First-principles data

* low-density a-InGaZnO$_{4}$ model with ρ = 5.24 g·cm⁻³, O atom (neighbours Ga at 1.85 Å (which has 4 O), Zn at 2.10 Å (4 O), In at 2.22 Å (5 O), In at 2.25 Å (5 O)), no defects, quench #7: LAK ΔSCF on r2SCAN geometries (remark: not checked against measurements; a learned potential made the glass) E$_{B}$(O 1s) − ⟨E$_{B}$(O 1s, defect-free film)⟩ -0.06 eV